Calculated properties

[PBEsol ΔSCF on r²SCAN+rVV10 geometries] Ru(0001) with one hcp-bound O atom per four top-layer Ru atoms (2×2 periodicity), Cl atom (bonded to H, and to Ru of the surface; donating an H bond to O) of intact adsorbed HCl, adsorption density 0.99 nm⁻² (remark: not checked against measurements; at best metastable, as a reacted form is lower): Cl 2p3/2 XPS chemical shift referenced to Cl bonded to H in the free HCl molecule after addition of the adsorbate-free surface's work function = -1.83 eV
[HSE06 ΔSCF on r²SCAN+rVV10 geometries] low-cristobalite SiO2 (101) facet terminated by single silanols at 4.9/nm², Cl atom (in Cl2Si; bonded to Si; one of 2 alike) of the adsorbed product of the step O-Si(nPr)Cl2* + H → O-SiCl2* + C3H8 (earlier: Si(nPr)Cl3 binds at O-H and loses Cl as HCl), adsorption density 0.61 nm⁻² (remark: not checked against measurements; the product may have lower forms): core-level Cl 2p3/2 binding-energy shift (relative to Cl bonded to Si in gaseous Si(nPr)Cl3) = -0.37 eV
[r²SCAN ΔSCF on r²SCAN+rVV10 geometries] clean m-HfO2(-111), Cl atom (bonded to Hf of the surface) of the adsorbed product of the step SiMe3Cl → SiMe3* + Cl*, adsorption density 0.76 nm⁻² (remark: not checked against measurements; the product may have lower forms): ΔBE(Cl 2p3/2) relative to gas-phase (CH3)3SiCl (Cl bonded to Si) = -2.59 eV, initial-state part of the Cl 2p3/2 shift (relative to Cl bonded to Si in gaseous SiMe3Cl) = -1.11 eV, final-state (screening) part of the Cl 2p3/2 shift (relative to Cl bonded to Si in gaseous SiMe3Cl) = -1.48 eV
[PBEsol ΔSCF on r²SCAN+rVV10 geometries] 0.5 ML O(3-fold hollow)/Mo(110)-(2×1), Cl atom (in Cl2Ti; bonded to Ti) of reacted TiCl4 (split into Cl2Ti (on Mo and O) and 2 × Cl (on Mo)), adsorption density 0.89 nm⁻² (remark: not checked against measurements; other products may be lower): Cl 2p3/2 XPS chemical shift referenced to Cl bonded to Ti in the free TiCl4 molecule after addition of the adsorbate-free surface's work function = -2.48 eV
[HSE06 ΔSCF on r²SCAN+rVV10 geometries] amorphous Al2O3 surface with OH at an areal density of 7.2 nm⁻², Cl atom (bonded to Si; Cl-Si 2.03 Å; one of 4 alike) of intact adsorbed Si2Cl6, adsorption density 0.90 nm⁻² (remark: not checked against measurements; one small patch, and a learned potential made the glass; the surface is metastable, as it has a lower form; a bond of the surface opens): Cl 2p3/2 core-level shift with respect to Si-bound Cl in gaseous Si2Cl6 = -1.66 eV
[r²SCAN ΔSCF on r²SCAN+rVV10 geometries] Si(100)-(2×1) with one NH2 and one H coadsorbed on each dimer in a non-alternating arrangement along the row, Cl atom (bonded to Zr; one of 4 alike) of intact adsorbed ZrCl4, adsorption density 0.85 nm⁻² (remark: not checked against measurements): Cl 2p3/2 core-level shift with respect to Zr-bound Cl in gaseous ZrCl4 = -3.33 eV, Cl 2p3/2 binding-energy shift excluding final-state relaxation, relative to Cl bound to Zr in gaseous ZrCl4 = -2.08 eV, final-state term of ΔBE(Cl 2p3/2) vs. gas-phase ZrCl4 (reference Cl bonded to Zr) = -1.25 eV